First-principles data

Calculations on the (101) surface of Y5Sc4In4 (I4/m) (8.8 Å film) with HSE06 hybrid DFT (remark: doubtful: it includes the strain energy of another functional's geometry) yield a surface energy of 1.26 J/m². Calculations on the (110) surface of LaBrI2 (P21/m) (11.6 Å film) with HSE06 hybrid DFT yield a surface energy of 0.20 J/m². With DFT (PBEsol), we obtain for the (110) surface of cubic BaInMgSr (F-43m) (11.7 Å film) a surface energy of 0.48 J/m². Calculations on the (100) surface of Cu2GaAsSe4 (I-42m) (11.4 Å film) with BEEF-vdW (remark: doubtful: it includes the strain energy of another functional's geometry) yield a surface energy of 0.49 J/m².